Computed values

At the revTPSS level, a two-dimensional crystal of chromium aluminum selenide CrAlSe3 [P21/m] (2 layers) shows an ionization energy of 5.70 eV.
According to r2SCAN+D4, a neutral boron vacancy in HgB2C8N8 [P-3m1] (38-atom cell) (remark: doubtful: the run may have ended in a false, metastable or unconverged electronic or spin state) has a computed HOMO-LUMO gap of 0.000 eV.
At the HSE06 level, TiAl2 [P2/m] shows a density of electronic states g(E) within roughly 0.4 eV on either side of the Fermi level of 0.322 states/eV per atom.
According to HSE06, phosphorus replacing sulfur (site 2 of 2) in a sheet of nickel copper sulfide NiCuS4 (1 in 24) has a density of electronic states g(E) within roughly 0.4 eV on either side of the Fermi level of 0.265 states/eV per atom.
According to AM05, a neutral silicon vacancy in hafnium platinum silicide HfPt2Si2 [I4/mmm] (25-atom cell, from the pure elements) (remark: doubtful: it includes the strain energy of another functional's geometry) has a formation enthalpy of 1.30 eV.
At the PET-MAD-S 1.6 (machine-learned potential) level, ordered Ta0.5Nb2.5Cd2 [Cmmm] shows an enthalpy of formation of 0.11 eV atom⁻¹.
At the MGGAC level, a neutral silicon vacancy (site 3 of 6) in ordered Sn0.125Ge0.125Si0.75 [Pmm2] (32-atom cell) shows a net spin magnetization integrated over the cell of 0.001 μB and a largest single-site spin moment (m_max) of 0.001 μB.
According to mBEEF, MgYPt2 [Fm-3m] (remark: doubtful: it includes the strain energy of another functional's geometry) has an enthalpy of formation of -1.08 eV atom⁻¹.
According to r2SCAN+SOC, the (11-20) facet of Sc-Au-In compound Sc4Au3In [R-3m] (7.2 Å film) (remark: doubtful: it includes the strain energy of another functional's geometry) has a surface formation energy of 1.15 J/m².
At the PBEsol+U level, the strontium zirconium manganese oxide Sr2ZrMnO6 [Fm-3m] (remark: not the ground state) shows a largest single-site spin moment (m_max) of 3.007 μB.
At the rev-vdW-DF2 level, the (010) facet of Rh-Ag-Zn compound Rh2AgZn3 [Cmmm] (12.7 Å film) (remark: doubtful: it includes the strain energy of another functional's geometry) shows a surface formation energy of 1.79 J/m².
According to LDA, zinc replacing cobalt (site 1 of 7) in Fe-Co-Pd compound FeCo7Pd4 [P3m1] (14.3% Zn) has a density of electronic states g(E) within roughly 0.4 eV on either side of the Fermi level of 1.194 states/eV per atom, a degree of spin polarisation around E_F of -43.23 %, a net spin magnetization integrated over the cell of 13.37 μB and a largest single-site spin moment (m_max) of 2.389 μB.